Computed values

Calculations on cubic Ga7Zr in Fm-3m with HSE06 hybrid DFT (remark: without LO-TO splitting) yield a highest Γ-point phonon frequency of 212 cm-1.
Calculations on tetragonal AuNbTa2 in P4/mmm with GGA-PBEsol (remark: without LO-TO splitting) yield a highest Γ-point phonon frequency of 231 cm-1.
Calculations on monoclinic InTl3K2Br6 in C2 with GGA-PBEsol (remark: doubtful) yield a m_h* (harmonic average over directions) of 0.689 m_e.
Calculations on monoclinic YLuO3 in P2/m with r2SCAN+D3(BJ) yield a m_h* (harmonic average over directions) of 0.967 m_e.
Calculations on rhombohedral SnSi3 in R3m with HSE06 hybrid DFT yield a calculated band-gap energy of 0.54 eV.
With rVV10, we obtain for LuSbBr6 in C2 a minimum optical phonon frequency ω_min at the Γ point (imaginary modes negative) of 38.36 cm-1.
Calculations on Sn4CdTe5 in I4/m with DFT-LDA yield a density of states within about 0.2 eV of the Fermi energy of 0.136 states/eV per atom.
Calculations on tetragonal TlNaTe2 in P-4m2 with HSE12s yield a calculated minimum direct band gap of 0.705 eV.
With r2SCAN+D3(BJ), we obtain for Cd3Zn2Se2Te3 in R3m (+1.5% biaxial strain in the (0001) plane) a strain energy of 3.663 meV/atom and an average in-plane normal stress (+ tensile, − compressive) of 1.307 GPa.
With r2SCAN0, we obtain for monoclinic ScInGe2O7 in C2 (on the lattice of YScGe2O7) a calculated minimum direct band gap of 5.626 eV.
Calculations on tetragonal GaAg3Ba in I4mm with OFR2 yield an atomic volume of 23.3 Å3/atom.
Calculations on monoclinic Au2RbCs3P2 in Pm with r2SCAN+SOC yield an atomic volume of 34.3 Å3/atom.
Calculations on tetragonal ZnLiRbSe2 in I-4m2 with PBEsol+D3 (remark: doubtful) yield a m_h* (harmonic average over directions) of 0.531 m_e.
Calculations on YNiAuZn in R3m (on the lattice of YNiCuZn) with HSE06 hybrid DFT (remark: without LO-TO splitting) yield a highest Γ-point phonon frequency of 236 cm-1.
With GFN1-xTB (tight binding), we obtain for triclinic Si5Ge3 in P1 a density of states within about 0.4 eV of the Fermi energy of 0.189 states/eV per atom, an ω_max(Γ) of the simulation cell of 383.3 cm-1 and a ΔE_mix vs. Ia-3 Si and Ia-3 Ge of -79.30 meV/atom.
With GGA-PBEsol, we obtain for tetragonal Cu3RhHf2 in P4mm a minimum optical phonon frequency ω_min at the Γ point (imaginary modes negative) of 77.28 cm-1.
Calculations on tetragonal SnInAu2 in I-4m2 (on the lattice of Au2PdSn) with r2SCAN meta-GGA yield a density of states within about 0.2 eV of the Fermi energy of 0.321 states/eV per atom, an average Fermi velocity of 11.53 10⁵ m/s, a direction-averaged ω_p of 8.560 eV, a Drude plasma frequency for light polarized in the basal plane of 8.728 eV, a Drude plasma frequency for light polarized along c of 8.213 eV and a (ρλ)_avg over directions of 8.339 10⁻¹⁶ Ω m².
With GGA-PBEsol, we obtain for orthorhombic Zn4SSe2Te in Cmmm an atomic volume of 18.7 Å3/atom.
Calculations on tetragonal PtNaPS4 in I4/mcm (at 1.5 GPa) with r2SCAN meta-GGA (remark: without LO-TO splitting) yield a highest Γ-point phonon frequency of 580 cm-1.
With r2SCAN meta-GGA, we obtain for alpha-tin monosulfide a first-shell Sn bond distance (max.) of 2.644 Å.
Calculations on rhombohedral HgMg3Se4 in R-3m with r2SCAN meta-GGA yield an E_form of -1.08 eV per atom.
Calculations on orthorhombic Ta2CSi in Pmn2_1 with BLYP (remark: doubtful: it includes the strain energy of another functional's geometry) yield an E_form of -0.28 eV per atom.
With optPBE-vdW, we obtain for tetragonal AgZrHf in I4mm a density of states within about 0.2 eV of the Fermi energy of 0.532 states/eV per atom and an average Fermi velocity of 4.279 10⁵ m/s.
Calculations on tetragonal CuNiLa2C in P4/mmm with GGA-PBEsol yield a ρ_0λ within the basal plane of 16.69 10⁻¹⁶ Ω m², a c-axis resistivity–mean free path product of 6.981 10⁻¹⁶ Ω m², a ν_H of 0.329, an aggregate compressional wave velocity V_P of 4.497 km/s, a shear sound speed (polycrystalline) of 2.268 km/s and a Θ_D (elastic) of 279.7 K.